Calculated properties

## tetragonal moly disilicide (I4/mmm, #139), (001) cleavage through a layer of substitutional As on Si sites, C11b structure, 2.44 As per nm² or 1 per 4 primitive cells of the plane, neutral cell, cut between atomic planes 1.33 Å apart, with Si outermost on both sides
r2SCAN results
remark: not checked against measurements
change in the rigid work of separation per As atom (from the pure crystal's): -1.62 eV
peak traction (in rigid separation): 32.8 GPa
relative change in the peak traction (from the pure crystal's): -7.3 %

## cubic copper (Fm-3m, #225), (100) cleavage through a layer of substitutional As on Cu sites, 3.92 As per nm² or 1 per 4 primitive cells of the plane, neutral cell, cut between atomic planes 1.79 Å apart
PBEsol on rescaled r²SCAN geometries results
remark: not checked against measurements
change in the rigid work of separation per As atom (from the pure crystal's): -1.03 eV
peak traction (in rigid separation, estimated at r2SCAN's peak opening): 20.6 GPa
relative change in the peak traction (from the pure crystal's, estimated at r2SCAN's peak opening): -17.4 %